Calculated properties

[PBEsol] CsCl-type RhGa, (1 1 0) slab, 8.5 Å thick: near-Fermi-level density of states (DOS, window half-width ≈ 0.2 eV) = 0.437 states/eV per atom
[optB86b-vdW] magnesium metasilicate post-perovskite in Cmcm, Mg-site Se (SeMg), 1 in every 6 substituted: calculated largest Eg near the Fermi energy = 2.185 eV, calculated highest occupied to lowest unoccupied eigenvalue gap = 2.185 eV; vs measured: undoped MgSiO3 (enstatite, Pbca): band gap = 8.8 eV (300 K, normal-incidence specular reflectance)
[HSE06] RuAsSe in P21, (001) surface, 8.5 Å film (remark: doubtful: it includes the strain energy of another functional's geometry): γ_surf = 1.10 J m⁻²
[HSE06] Mn2Ge in P63/mmc, (10-10) slab, 7.1 Å thick: total magnetic moment per atom = 2.49 μB per atom
[HSE06] MgHg2Te3 in Imm2: calculated largest Eg near the Fermi energy = 0.924 eV, calculated highest occupied to lowest unoccupied eigenvalue gap = 0.924 eV
[HSE06] VPtGa in Cmcm, neutral Pt-on-Ga antisite (Pt_Ga), 24 atoms/cell: near-Fermi-level density of states (DOS, window half-width ≈ 0.4 eV) = 0.292 states/eV per atom, net μ_spin per cell = 0.000 Bohr magnetons, largest local magnetic moment (spin contribution) = 2.148 Bohr magnetons
[TM] RbInPo in Cmcm, (001) surface, 11.0 Å film: calculated lowest direct bandgap = 0.862 eV
[PET-OMAD-S (machine-learned potential)] Ta2Mo in P-3m1, neutral Ta-on-Mo antisite, 36-atom cell, Ta-rich: formation enthalpy = -0.08 eV
[MACE-MPA-0 (machine-learned potential)] Hf8Al2C3N3 in P-3m1, N-site As (AsN) (site 2 of 2), 1 in every 9 substituted: energy of substitution = 3.66 eV
[r2SCAN+SOC] D022 tantalum trialuminide in I4/mmm, Ta-site Mn (MnTa), 11.1% Mn doping: near-Fermi-level density of states (DOS, window half-width ≈ 0.4 eV) = 0.187 states/eV per atom, net μ_spin per cell = 2.451 Bohr magnetons, largest local magnetic moment (spin contribution) = 2.957 Bohr magnetons, largest single-atom μ_orb (magnitude) = 0.030 Bohr magnetons
[PBEsol] Ca2TiPd3Sb4 in C222, Sb-site P (PSb) (site 1 of 3), 1 in every 12 substituted: near-Fermi-level density of states (DOS, window half-width ≈ 0.4 eV) = 0.492 states/eV per atom, spin polarization P close to the Fermi level = 1.65 %
[r2SCAN+rVV10] Mo2ReSnS8 in Imm2, Mo-site Fe (FeMo), 1 in every 4 substituted: lattice parameter a = 3.214 Å, unit-cell edge length b = 24.16 Å, lattice constant c = 5.863 Å, mean distance between the dopant and its 6 nearest neighbours = 2.320 Å, relative change in volume per atom = -0.731 %
[HSE12s] Ba2OsHO6 in Cm, Ba-site K (KBa), 1 in every 10 substituted (remark: not the ground state): calculated highest occupied to lowest unoccupied eigenvalue gap = 1.329 eV, net μ_spin per cell = 4 Bohr magnetons, largest local magnetic moment (spin contribution) = 0.471 Bohr magnetons
[PBEsol] Mn3Ni in I4/mmm, (1 0 0) slab, 8.7 Å thick (remark: doubtful): near-Fermi-level density of states (DOS, window half-width ≈ 0.2 eV) = 1.104 states/eV per atom, spin polarization P close to the Fermi level = -20.33 %, largest local magnetic moment (spin contribution) = 2.781 Bohr magnetons
[SCAN+rVV10] Cd2Pb3Sn3S8 in Pmm2: calculated electronic band gap = 0.00 eV
[MS-B86bl] TiV2Se6, 2D slab: electron work function = 5.25 eV
[HSE06] Na2HgF4 in C2/m: lattice parameter a = 12.24 Å, unit-cell edge length b = 3.418 Å, lattice constant c = 5.712 Å, crystallographic density Dx = 5.021 g/cm3, mean nearest-neighbour distance = 2.205 Å, conventional-cell β = 116.8 °
[HSE06] Ba2SrSb2 in P-3m1: conduction-band effective mass = 0.39 m_0
[r2SCAN] Ca3Hf2TaN6 in C2/m, (100) surface, 13.9 Å film: mean nearest-neighbour distance = 2.210 Å, film thickness (nucleus to nucleus) = 11.82 Å, separation of the closest pair of atoms = 2.067 Å
[r2SCAN] Y2Nb16C9 in C2/m, mid pair: minimum distance between the two yttrium atoms = 4.303 Å
[MACE-MPA-0 (machine-learned potential)] RhAs3 in Im-3, Fe substituting for Rh, 1 in 8: energy of substitution = 1.18 eV
[rVV10] Hf4PtS10 in C2/m: K0 = 39 GPa
[HSE06] Mg3Pd2Ag3 in P-62m, (10-10) surface, 12.6 Å film: calculated electronic band gap = 0.00 eV
[r2SCAN+D3(BJ)] Hf2TaS2Se4 in P3m1, neutral Se-on-S antisite (SeS) (next to 3 Ta), 36 atoms/cell: mean outward displacement of first-shell atoms from the defect site = 0.064 Å, max. displacement of host atoms = 0.067 Å